First-principles data

The ligand transfer F* + SiCl4 → Cl* + SiFCl3, which hands Cl to a top Ga atom (originally bonded to 3 F and 2 O) on surface-fluorinated β-Ga2O3(010), 11.6 F nm⁻² (surface unit cell of 1.37 nm²) was studied in transition-state theory on RPBE//r²SCAN+rVV10 (remark: r2SCAN+rVV10 missed its lab check on barriers; the surface is metastable, as it has a lower form), where its common logarithm of the reaction frequency per free site in s⁻¹ at 150 °C, gas supplied at 1 Torr equals -13.2, its common logarithm of the reaction frequency per free site in s⁻¹ at 250 °C, gas supplied at 1 Torr equals -10.6 and its common logarithm of the reaction frequency per free site in s⁻¹ at 350 °C, gas supplied at 1 Torr equals -8.8.
Within RPBE + defect scattering theory, substitutional Cl on the Si site in diplatinum silicide (Pt2Si) (I4/mmm, #139) (remark: not checked against measurements) is found to have an average residual resistivity per at.% over crystal directions, dilute limit of 23.7 μΩ cm per at.%.
the gas-phase dissociation PdCpF⁻ → PdCp⁻ (rearranged) + F was studied in ωB97M-V//ωB97X-D3(BJ) (remark: not checked against measurements), where its dissociation energy D_0 equals 4.52 eV.
breakdown of CNC(CH2)NC* into CH2CNC* and CN* on an Ru(0001) surface carrying a preadsorbed N layer of 3.9 atoms per nm² (1.02 nm² surface supercell) was studied in harmonic transition-state theory on optB88-vdW//rev-vdW-DF2 (remark: the same calculation in rev-vdW-DF2 missed its lab check on clean surfaces' barriers; the layer rearranges into a higher form than its reference, and a lower one may exist; the search may have missed a lower arrangement of the layer), where its log10 k_f(200 °C) in s⁻¹ equals 2.7, its log10 k_f(300 °C) in s⁻¹ equals 4.6, its log10 k_f(400 °C) in s⁻¹ equals 6.0 and its lg(k_rev/s⁻¹) at 300 °C, site-normalised, unit coverages equals 4.6.
Within transition-state theory on HSE06-D3(BJ)//r²SCAN+rVV10, the reaction O-H* + AlMe2(OiPr) → O-AlMe(OiPr)* + CH4 (first ligand exchange) on hydroxylated monoclinic HfO2(-111), with 2.3 terminal OH and 2.3 bridging OH per nm² (1.31 nm² surface cell) (remark: r2SCAN+rVV10 missed its lab check on barriers) is found to have a lg(k/s⁻¹) for passage over the barrier from the adsorbed state at 100 °C of 5.3, a lg(k/s⁻¹) for passage over the barrier from the adsorbed state at 200 °C of 6.9, a lg(k/s⁻¹) for passage over the barrier from the adsorbed state at 300 °C of 8.0 and a lg(k/s⁻¹) for passage over the barrier from the adsorbed state at 400 °C of 8.8.
Within HSE06, substitutional N at the O site in a-InGaZnO with In:Ga:Zn = 1:3:2 (O site originally coordinated by Ga (1.84 Å), Zn (1.89 Å) and In (2.16 Å)) (remark: a learned potential made the glass; not checked against measurements, and a related check on crystals missed; one site in one model; may include the glass's own relaxation) is found to have a (+1/−1) CTL above the VBM of 1.68 eV.
A Cl atom (bonded to Ta; one of 5 alike) of intact adsorbed TaCl5 on dried amorphous SiO2, with strained, exposed Si and 1.4 free OH per nm² (coverage 0.69 per nm²) was studied in r²SCAN+rVV10 (remark: one small patch, and a learned potential made the glass; the surface is metastable, as it has a lower form; at best metastable, as a reacted form is lower; a bond of the surface opens), where its d_Cl-Ta equals 2.31 angstrom and its height above the topmost non-hydrogen atom of the adsorbate-free surface equals 2.4 angstrom.
Within ωB97M-V//ωB97X-D3(BJ), the gas-phase dissociation SnCl3(StBu)⁻ → SnCl2(StBu)⁻ + Cl (remark: not checked against measurements) is found to have a dissociation energy D_0 of 2.07 eV.
the reaction AlH(CH3)Cl* → Al(CH3)Cl* + H* on Al/Sc-terminated Al3Sc(111) was studied in harmonic transition-state theory on optB88-vdW//rev-vdW-DF2 (remark: the same calculation in rev-vdW-DF2 missed its lab check on barriers), where its log10 k_f(200 °C) in s⁻¹ equals 12.8, its log10 k_f(300 °C) in s⁻¹ equals 12.8, its log10 k_f(400 °C) in s⁻¹ equals 12.8, its lg(k_rev/s⁻¹) at 300 °C, site-normalised, unit coverages equals 9.3 and its log10 γ at 300 °C, γ = reaction probability per gas-surface collision equals 0.0.
aqueous [Bi(H2O)8]³⁺ (square antiprismatic, singlet) was studied in ωB97M-V/SMD//B3LYP-D4 with no outer waters, where its HOMO eigenvalue equals -11.112 eV, its lowest unoccupied molecular orbital (LUMO) energy (state may be diffuse) equals 0.342 eV, its continuum solvation energy equals -1848.2 kJ/mol and its dipole moment about the center of mass equals 4.78 D.
Within PW6B95-D3(BJ)//ωB97X-D3(BJ), the bimolecular oxidative-addition reaction between PtCl2(CO)(g) and H2(g) producing PtH2Cl2(CO)(g) (remark: the same calculation in ωB97M-V missed its lab check on transition metals' reaction enthalpies; a species has a lower, rearranged form) is found to have a ΔH_rxn at 298 K of -1.2 kJ/mol.
A vacancy of In next to a vacancy of O in InGaZnO4 (P2/m) (Ga and Zn ordered in rows, charge 0, spin 1/2, on the In site with 6 O at a mean 2.19 Å and the O site with 3 In and 1 Zn at a mean 2.12 Å, about Cs symmetry, nucleus: Ga with 5 O at 1.87 to 2.17 Å, 4.81 Å from the atom with the most spin, mean of 2 alike) was studied in DD-PBE0 on HSE06 geometries, where its e²qQ/h for ⁶⁹Ga equals 8.63 MHz and its atomic spin population (Voronoi partitioning) equals 0.000 electrons.
Within rev-vdW-DF2//r²SCAN+rVV10, the ligand transfer F* + TiCl4 → Cl* + TiFCl3, which hands Cl to a top Hf atom (originally bonded to 6 F) on (100) HfF4 (surface unit cell of 1.52 nm²) (remark: not checked against measurements) is found to have a reactant adsorption energy before reaction (negative means binding) of -0.60 eV, an energy of the separated products relative to the separated reactants of 0.05 eV, a reaction energy from the separated reactants to the adsorbed products, before desorption of -0.30 eV and a product desorption energy of 0.35 eV.
an isolated neutral Na–Ir atom pair (lowest-lying state found, unrestricted orbitals) was studied in scalar-relativistic Hartree-Fock (remark: unlike r2SCAN's), where its N_α − N_β at R = 0.6 Å equals 2, its N_α − N_β at R = 0.9 Å equals 2 and its N_α − N_β at R = 1.5 Å equals 2.
an isolated neutral Mg–Zr atom pair (pair energy minus the sum of the isolated-atom energies, lowest state found) was studied in scalar-relativistic r²SCAN (remark: not checked against measurements; r2SCAN's free Zr atom has a configuration that isn't the lowest in CCSD(T)), where its energy relative to the separated atoms at R = 0.9 Å equals 140.6 eV, its energy relative to the separated atoms at R = 1 Å equals 97.51 eV, its energy relative to the separated atoms at R = 1.1 Å equals 66.69 eV, its energy relative to the separated atoms at R = 1.2 Å equals 45.42 eV, its energy relative to the separated atoms at R = 1.3 Å equals 31.01 eV and its energy relative to the separated atoms at R = 1.4 Å equals 21.40 eV.
Within B2GP-PLYP-D3(BJ)//ωB97X-D3(BJ), the gas-phase reaction e + GaH3(CO) → GaH2(CO) + H⁺ + 2e (remark: not checked against measurements) is found to have a 0 K thermochemical limit for the reaction of 16.73 eV.
a free-standing ZrO2 slab (parent phase: antipolar orthorhombic Pbca, orientation: (211), cation layers: 5) (orientation given in the axes of a 10.1 × 5.3 × 5.1 Å cell, both faces clean) was studied in one-shot HSE06 on r²SCAN+rVV10 orbitals and geometries (remark: this method missed its lab check; the k-mesh can miss a band edge), where its ionization energy from the bulk VBM averaged over both surfaces equals 8.17 eV.
SiH3Br(a) → SiH3(a) + Br(a) on the Si-terminated (112) face of the tetragonal polymorph of WSi2 was studied in RPBE//rev-vdW-DF2 (remark: not checked against measurements), where its ΔE_r (each adsorbed species calculated separately) equals -1.35 eV.
The band of the O-H stretch of OH bonded to two Al (the higher in wavenumber of 2 such; 3 modes per cell) at the reacting site before the step O-H* + MoCl5 → O-MoCl4* + HCl on hydroxylated α-Al2O3(0001), with 15.3 bridging OH per nm² (1.4 nm² cell) was studied in r²SCAN+rVV10 (remark: such values missed their lab check in r2SCAN+rVV10), where its intensity-weighted mean harmonic frequency equals 3864 cm^-1, its Morse-corrected vibrational frequency equals 3677 cm^-1 and its harmonic wavenumber with deuterium substituted for hydrogen equals 2813 cm^-1.
Within ωB97M-V//ωB97X-D3(BJ), the gas-phase reaction MoOCl4 + Si(OOH)(OSiH3)3 → Mo(OOSi(OSiH3)3)(OH)Cl4 (second reactant: a molecular model of a hydroperoxide; surface modeled: silica) (remark: not checked against measurements; another of the model's groups binds in the highest saddle, which may lie too low) is found to have an enthalpy of activation at 298 K (singlet pathway, from separated reactants) of 100.4 kJ/mol.
Within rev-vdW-DF2, the reaction CH2CH* → CH2C* + H* on Ni/Si-terminated NiSi(111) is found to have a d_TS(C-H), breaking bond of 1.62 angstrom, a ν_imag of the transition state (magnitude, slab frozen) of 1316 cm^-1, a net atomic Bader charges summed over the adsorbate in the transition state of -1.89 e and a ZPE correction to E_a,fwd of -0.20 eV.
Substitutional Nb on the Co site in B20 cobalt monosilicide was studied in r²SCAN (remark: not checked against measurements), where its relaxation volume equals 14.7 Å³, its local moment of the impurity atom equals 0.7 Bohr magnetons, its ΔM_tot (defective minus pristine cell) equals 4.5 Bohr magnetons, its rate of change of formation energy with (001) in-plane biaxial tensile strain equals -279 meV/% and its ∂E_form/∂ε for [100] uniaxial loading with free lateral relaxation, tensile strain positive equals -101 meV/%.
gaseous AlH2(OEt) (name: ethoxodihydridoaluminium) was studied in ωB97X-D3(BJ), where its distance from central Al to ligand H equals 1.582 angstrom, its internuclear separation R(Al–O) equals 1.690 angstrom, its angle H-Al-H equals 125 °, its smallest ∠(H–Al–O) equals 117 ° and its largest hydrogen–aluminum–oxygen bond angle equals 119 °.
Within HSE06 (relaxed in HSE06), an interstitial N2 molecule in amorphous In-Ga-Zn oxide (In:Ga:Zn = 2:1:1) (E_F at the CBM, relative to N2 gas) (remark: a learned potential made the glass; not checked against measurements; without dispersion) is found to have a standard deviation of the energy of formation at charge 0 across sites neighbouring voids of 0.69 eV.